- Sr4Al5Zn (Amm2, no. 38): SevenNet-0 (machine-learned potential) (remark: doubtful: it relaxed to a cell whose proportions differ from the given one's by over 8%) bulk modulus 32 GPa
- ScGaBr6 (Fm-3m, no. 225): SevenNet-l3i5 (machine-learned potential) bulk modulus 29 GPa